Simulation summary

| Compound | Space group | Method | Cell volume per atom [A^3/atom] |
|---|---|---|---|
| ordered AgInSe0.5S1.5 | #5 | SevenNet-0+D3(BJ) (machine-learned potential) | 25.1 |